Q: What does r²SCAN give for Se at the Cu position in wurtzite-stannite Cu2CdSiS4 (site fraction 1/8)?
A: The lattice constant a is 7.747 Å, the lattice constant b is 6.480 Å, the lattice constant c is 6.292 Å and the change in volume per atom is 3.244 %.

Task: estimate the r²SCAN result for Ba at the Sr position in orthorhombic SrCaZnP2 (No. 36) (site fraction 1/6).
Answer: lattice constant a 4.164 Å, lattice constant b 16.32 Å, lattice constant c 6.965 Å, mean distance from the doped site to its 5 nearest neighbours 3.159 Å and change in volume per atom 1.153 %

Task: estimate the r²SCAN result for Ni at the Ru position (next to 7 Al, 6 Ru and 1 Ta) in monoclinic TaRu6Al5 (No. 12) (site fraction 1/18).
Answer: lattice constant a 4.262 Å, lattice constant b 12.72 Å, lattice constant c 6.029 Å, mean distance from the doped site to its 14 nearest neighbours 2.769 Å and change in volume per atom -0.496 %

Q: What does r²SCAN give for Mo at the Ta position (site 1 of 3) in a sheet of Ta5S8 (site fraction 1/10)?
A: The lattice constant a is 3.269 Å, the lattice constant b is 5.786 Å, the height between the outermost atoms is 9.475 Å, the mean distance from the doped site to its 6 nearest neighbours is 2.468 Å and the change in area per atom is 0.170 %.